{"formula": "germanium (100) surface, 2×1 dimer reconstruction, with one hydrogen atom on each dimer atom", "case": "reaction PCl3 → PCl2* + Cl*, surface cell area 1.28 nm², p = 10 Pa", "xc": "transition-state theory on optB88-vdW//r2SCAN+rVV10", "remark": "r2SCAN+rVV10 missed its lab check on sticking probabilities; a lower path may exist; a structure isn't fully relaxed; other bonds change too; the saddle may be that of another motion; with estimated vibrations", "log10(k/s⁻¹) from the adsorbed state at 250 °C": -4.4}
{"formula": "amorphous SiO2 with 4.1 OH per 100 Å² of surface", "case": "reaction O-H* + HfCp2Cl2 → O-Hf(C5H5)Cl2* + CpH (HfCp2Cl2 = dichlorobis(cyclopentadienyl)hafnium) at a full inhibitor layer of (dimethylamino)trimethylsilane (bound by SiMe3(NMe2) + H* → SiC3H9* + C2H7N; 2.8 per nm²), surface cell area 1.45 nm², p = 10 Pa", "xc": "transition-state theory on HSE06-D3(BJ)//r2SCAN+rVV10", "remark": "not checked against measurements; a higher saddle may lie on the way; a spectator ligand has slipped on or left its metal; one patch of a glass that a learned potential made; the slab has a lower form; with estimated vibrations", "log10(k/s⁻¹) from the adsorbed state at 250 °C": -28.3}
{"formula": "amorphous MoO3 with 4.1 OH per nm² (a model of molybdenum's native oxide), carrying the product of Mo(CO)6 → Mo(CO)5* + CO", "case": "reaction Mo(CO)5* + H2 → Mo(CO)4(H2)* + CO, surface cell area 1.46 nm², p = 10 Pa", "xc": "transition-state theory on rev-vdW-DF2//r2SCAN+rVV10", "remark": "not checked against measurements; from a constrained structure, not a true saddle; one patch of a glass that a learned potential made; the precursor's own reaction is doubtful; with estimated vibrations", "log10(k/s⁻¹) from the adsorbed state at 250 °C": -1.8}
{"formula": "a-Si3N4 with an areal density of 4.3 per nm² for NH2 and 4.3 per nm² for NH", "case": "reaction RuO4 → RuO4* (in which the surface's Si-N bond parts) at a full inhibitor layer of HCOOH (bound by HCOOH + NH2* → CHO2* + NH3; 4.3 per nm²), surface cell area 1.16 nm², p = 10 Pa", "xc": "transition-state theory on HSE06-D3(BJ)//r2SCAN+rVV10", "remark": "not checked against measurements; from a constrained structure, not a true saddle; its edge-sharing tetrahedra may be unusually reactive; one patch of a glass that a learned potential made; other bonds change too; the slab has a lower form; with estimated vibrations", "log10(k/s⁻¹) from the adsorbed state at 250 °C": -10.1}
{"formula": "Si(100)-2×1 fully covered by H–Si–Si–OH dimers with the same orientation along the row", "case": "reaction Si-H* + aniline → Si-NHPh* + H2, surface cell area 1.18 nm², p = 10 Pa", "xc": "transition-state theory on optB88-vdW//r2SCAN+rVV10", "remark": "r2SCAN+rVV10 missed its lab check on sticking probabilities; with estimated vibrations", "log10(k/s⁻¹) from the adsorbed state at 250 °C": -3.9}
{"formula": "Mo (110), bare", "case": "reaction [C5H14NSi]* + Hf(NMe2)4 → NMe2* + [C5H14NSi]Hf(NMe2)3* (Hf(NMe2)4 = tetrakis(dimethylamido)hafnium) at a full inhibitor layer of (dimethylamino)trimethylsilane (bound by SiMe3(NMe2) → SiC5H14N* + ½ H2; 2.0 per nm²), surface cell area 1.54 nm², p = 10 Pa", "xc": "transition-state theory on rev-vdW-DF2//r2SCAN+rVV10", "remark": "not checked against measurements; with estimated vibrations", "log10(k/s⁻¹) from the adsorbed state at 250 °C": -13.7}
{"formula": "W (110), bare", "case": "reaction Hf(NMe2)4 → Hf(NMe2)3* + NMe2* (Hf(NMe2)4 = tetrakis(dimethylamido)hafnium) at a full inhibitor layer of butylphosphonic acid (bound by BuPO3H2 → PC4H10O3* + ½ H2; 5.4 per nm²), less one molecule per cell,, surface cell area 1.48 nm², p = 10 Pa", "xc": "transition-state theory on rev-vdW-DF2//r2SCAN+rVV10", "remark": "not checked against measurements; from a constrained structure, not a true saddle; the inhibitors move aside, over an unknown barrier; the reference layer relaxed to a lower form; with estimated vibrations", "log10(k/s⁻¹) from the adsorbed state at 250 °C": -75.3}
{"formula": "clean CoSi2(111) surface with Si-Co-Si trilayer termination", "case": "reaction SiMe3(NMe2) → SiMe3* + NMe2* (SiMe3(NMe2) = (dimethylamino)trimethylsilane), surface cell area 1.10 nm², p = 10 Pa", "xc": "transition-state theory on optB88-vdW//r2SCAN+rVV10", "remark": "r2SCAN+rVV10 missed its lab check on sticking probabilities; with estimated vibrations", "log10(k/s⁻¹) from the adsorbed state at 250 °C": 3.1}
{"formula": "a-WO3 surface (4.1 OH nm⁻²) representing the native oxide of tungsten", "case": "reaction O-H* + MoO2(acac)2 → O-MoO(OH)(acac)2* (MoO2(acac)2 = bis(acetylacetonato)dioxomolybdenum), surface cell area 1.46 nm², p = 10 Pa", "xc": "transition-state theory on rev-vdW-DF2//r2SCAN+rVV10", "remark": "this method missed its lab check on sticking probabilities; a lower path may exist; one patch of a glass that a learned potential made; with estimated vibrations", "log10(k/s⁻¹) from the adsorbed state at 250 °C": 3.0}
{"formula": "AlN(0001) with a mixed 3:1 NH2:NH3 termination, one group on every top Al atom", "case": "reaction N-H* + Hf(MeCp)2Me(OMe) → N-Hf(MeCp)2Me* + MeOH (with that N pulled off the surface, so that the unit has no bond to the surface; Hf(MeCp)2Me(OMe) = methoxo(methyl)bis(methylcyclopentadienyl)hafnium), surface cell area 1.00 nm², p = 10 Pa", "xc": "transition-state theory on ωB97M-V//r2SCAN+rVV10", "remark": "r2SCAN+rVV10 missed its lab check on sticking probabilities; a higher saddle may lie on the way; the polar slab has an unscreened field; with estimated vibrations", "log10(k/s⁻¹) from the adsorbed state at 250 °C": -10.6}
{"formula": "amorphous Al2O3 with 7.2 OH per nm² plus the O-MoOCl3* groups left by O-H* + MoOCl4 → O-MoOCl3* + HCl", "case": "reaction MoOCl3* + H2 → MoHCl3(OH)*, surface cell area 1.11 nm², p = 10 Pa", "xc": "transition-state theory on HSE06-D3(BJ)//r2SCAN+rVV10", "remark": "not checked against measurements; one patch of a glass that a learned potential made; the slab has a lower form; with estimated vibrations", "log10(k/s⁻¹) from the adsorbed state at 250 °C": -7.8}
{"formula": "amorphous Ta2O5 (4.7 OH/nm²) after the reaction Mo(CO)6 → Mo(CO)5* + CO", "case": "reaction Mo(CO)5* + H2 → Mo(CO)4(H2)* + CO, surface cell area 1.27 nm², p = 10 Pa", "xc": "transition-state theory on ωB97M-V//r2SCAN+rVV10", "remark": "not checked against measurements; one patch of a glass that a learned potential made; the adsorbed and transition states count from slightly different forms of the surface; the ligand could probably leave far faster unaided; the reference surface relaxed to a lower form; the saddle may be that of another motion; the slab has a lower form", "log10(k/s⁻¹) from the adsorbed state at 250 °C": 5.2}
{"formula": "Cu (111), bare", "case": "reaction [C6H5N]H* + Hf(NO3)4 → [C6H5N]Hf(NO3)3* + HNO3 at a full inhibitor layer of aniline (bound by aniline → C6H6N* + ½ H2; 5.4 per nm²), surface cell area 1.48 nm², p = 10 Pa", "xc": "transition-state theory on rev-vdW-DF2//r2SCAN+rVV10", "remark": "not checked against measurements; a lower path may exist; from a constrained structure, not a true saddle; with estimated vibrations", "log10(k/s⁻¹) from the adsorbed state at 250 °C": -63.9}
{"formula": "amorphous HfO2 with 6.7 OH per 100 Å² of surface", "case": "reaction O-[C3H9Si]* + Hf(NMe2)4 → O-Hf(NMe2)3* + [C3H9Si]NMe2 (Hf(NMe2)4 = tetrakis(dimethylamido)hafnium) at a full inhibitor layer of hexamethyldisilazane (bound by SiMe3(NHSiMe3) + H* → SiC3H9* + SiC3H11N; 2.5 per nm²), surface cell area 1.19 nm², p = 10 Pa", "xc": "transition-state theory on HSE06-D3(BJ)//r2SCAN+rVV10", "remark": "not checked against measurements; an unconfirmed saddle; one patch of a glass that a learned potential made; other bonds change too; with estimated vibrations", "log10(k/s⁻¹) from the adsorbed state at 250 °C": -11.1}
{"formula": "Ru (0001), bare", "case": "reaction Hf(MeCp)2Me(OMe) → Hf(MeCp)2(OMe)* + Me* (Hf(MeCp)2Me(OMe) = methoxo(methyl)bis(methylcyclopentadienyl)hafnium) at a full inhibitor layer of butylphosphonic acid (bound by BuPO3H2 → PC4H10O3* + ½ H2; 5.7 per nm²), surface cell area 1.57 nm², p = 10 Pa", "xc": "transition-state theory on optB88-vdW//r2SCAN+rVV10", "remark": "not checked against measurements; a surface atom is drawn up, over an unknown barrier; from a constrained structure, not a true saddle; the reference layer relaxed to a lower form; the top may be a constrained point on the way into the layer; with estimated vibrations", "log10(k/s⁻¹) from the adsorbed state at 250 °C": -55.7}
{"formula": "TiN(111), with a full layer of O in the places of the next N, and H on one O in three", "case": "reaction butanal → C4H7O* + H* (by C-H scission), 0.93 nm² cell, gas at 10 Pa", "xc": "transition-state theory on optB88-vdW//r2SCAN+rVV10", "remark": "r2SCAN+rVV10 missed its lab check on sticking probabilities; a lower path may exist; with estimated vibrations", "log10(k/s⁻¹) from the adsorbed state at 250 °C": -21.0}